We ran HSE on Be on Si's site next to F on C's site in 4H-SiC (P63mc) (4H polytype, charge 0, spin 1/2, on the hexagonal site of Si and the quasi-cubic site of C, about C1 symmetry, nucleus: Si with 4 C at 1.87 to 1.89 Å, 2.92 Å from the atom with the most spin) (remark: this charge is never the stable one) and found that its N↑ − N↓ in the atom's Voronoi cell is 0.027 electrons, its integrated s spin density inside the atomic PAW sphere is 0.005 electrons, its spin-up minus spin-down p occupation in the atom's PAW sphere is 0.004 electrons and its d contribution to the site's PAW-sphere spin magnetisation is 0.006 electrons.
We ran HSE on interstitial Cl in amorphous In-Ga oxide (In:Ga = 3:1) (mean over sites, Fermi level at the conduction band minimum, against ½Cl2) (remark: a learned potential made the glass; not checked against measurements) and found that its formation energy of the defect in the -1 charge state is 0.07 eV.
When YCoSi2 (Cmcm) is calculated with RPBE + Boltzmann transport (remark: the same calculation in r2SCAN missed its lab check), the electrical resistivity due to phonon scattering at 295 K, current along a is 22.6 micro-ohm cm, the phonon-limited electrical resistivity along b at 295 K is 77.4 micro-ohm cm, the electron-phonon resistivity at 295 K along [001] is 17.0 micro-ohm cm and the direction-averaged phonon-limited resistivity at 295 K is 25.9 micro-ohm cm.
We ran HSE06 ΔSCF on r2SCAN geometries on an In atom (neighbours O at 2.05, 2.05, 2.23, 2.28, 2.38 and 2.40 Å; nearest metal Ga at 3.10 Å) in amorphous In-Ga-Zn-O (In:Ga:Zn = 10:1:1) (quenched, defect-free, sample ID 7) (remark: not checked against measurements; a learned potential made the glass) and found that its In 3d binding energy relative to the average for indium in the defect-free film is 0.20 eV.
We ran r²SCAN on an O atom (bonded to 2 Ga and 1 Zn; 3.63 Å from the defect) at an O vacancy holding two H (charge +2; as one H on metal and a hydroxyl; the missing O was bonded to 2 Ga and 1 Zn; nearest metals Ga at 1.7 Å, Zn at 2.0 Å, Ga at 2.5 Å, Zn at 2.9 Å and Ga at 3.1 Å) in amorphous gallium zinc oxide with an atomic Ga:Zn ratio of 2:1 (remark: such values missed their lab check; a learned potential made the glass; includes a lasting rearrangement of the glass) and found that its ¹⁷O quadrupole coupling constant (C_Q) is 5.99 MHz and its quadrupole asymmetry parameter η is 0.37.
When the band of the twist of NH2 bonded to Al and Hf (mixed with the wag of NH2 bonded to Al and Hf; one mode per cell) at the reacting site before the step N-H* + N-Hf(NH2)3* → (N)2Hf(NH2)2* + NH3 (earlier: HfCl4 binds at N-H and loses Cl as HCl, then NH3 replaces the grafted group's Cl with NH2, releasing HCl (three times)) on NH2/H-terminated AlN(10-10) (one NH2 on each surface Al, one H on each surface N) (lateral cell size 0.9 nm²) is calculated with r2SCAN+rVV10, the harm. freq. is 817 cm^-1 and the ω_harm (D in place of H) is 618 cm^-1.
We ran rev-vdW-DF2 on an ordered monolayer of the thiol C6H5F9S (R-SH → RS* + ½ H2, R = 1H,1H,2H,2H-perfluorohexyl) on clean gold (111) surface (3.43 × 10¹⁴ molecules/cm², 1 per cell) (remark: this kind of calculation missed its lab check; without the metal adatoms that real thiolates bind; such changes were mostly too negative; without the herringbone reconstruction) and found that its ΔΦ is 0.20 eV.
We ran rev-vdW-DF2 on the conversion of surface-bound N2O to surface-bound N2 and one O adatom on Ir(111) with acac preadsorbed at an areal density of 3.1 nm⁻² (1.61 nm² cell, acac: acetylacetonate) (remark: not checked against measurements; an adsorbed state may be short-lived; the layer rearranges into a lower form than its reference; the layer has a lower arrangement that the search missed; the search may have missed a lower arrangement of the layer) and found that its ΔE_rxn (species adsorbed separately) is -1.48 eV.